Calculated properties

DFT-HSE06 predicts that a (100) film of MgZn₃O₄ (ca. 11 Å thick, outermost zinc exchanged for tin) has a valence band maximum below the vacuum level of 5.12 eV.

DFT (LDA) gives a sheet of GeBi2Se4 (R3m) (1 layer) (remark: doubtful) a valence band maximum below the vacuum level of 5.02 eV.

DFT-PBEsol gives inverse trirutile Cr₂TeO₆ (001) (9.1-Å-thick slab) a valence band maximum below the vacuum level of 6.39 eV.

DFT-r2SCAN predicts that Sr₂FeO₃ (010) (Immm, orthorhombic) (7.6-Å-thick slab) has a valence band maximum below the vacuum level of 2.18 eV.

DFT-HSE06 gives Al₂GeO₅ (001) (Cmcm, orthorhombic) (4.7-Å-thick slab) a valence band maximum below the vacuum level of 6.74 eV.

DFT-r2SCAN predicts that Ga₂SnTe (110) (I4̄2d, tetragonal) (6.5-Å-thick slab) has a valence band maximum below the vacuum level of 4.60 eV.

DFT-HSE06 predicts that the (010) surface of Rb2AgNbS4 (Fddd) (13.5 Å film) has a valence band maximum below the vacuum level of 5.43 eV.

DFT-HSE06 predicts that the (001) surface of ZnSi2O5 (Cmcm) (4.9 Å film) has a valence band maximum below the vacuum level of 8.34 eV.

DFT-PBEsol gives Cd₃ZnS₂Se₂ (010) (Amm2, orthorhombic) (5.3-Å-thick slab) a valence band maximum below the vacuum level of 4.93 eV.

mTASK gives the (11-20) surface of MgPbSnSe3 (P3m1) (6.2 Å film) a valence band maximum below the vacuum level of 4.35 eV.

LAK predicts that B2 potassium fluoride (110) (9.0-Å-thick slab) has a valence band maximum below the vacuum level of 5.86 eV. Experimentally, KF (Fm-3m) has an ionisation energy of 10.44 eV (photoelectric threshold).

N12-SX predicts that Bi₃PS₃ (010) (P2₁/m, monoclinic) (8.1-Å-thick slab) has a valence band maximum below the vacuum level of 5.16 eV.